DFT results

At the DFT-PBEsol level, V2Pd3Au3 (No. 69) (remark: doubtful: the cell and its end members may not have kept one structure) shows a ΔE_mix vs. Pm-3m VPd3 and Pm-3m VAu3 of -20.04 meV per atom.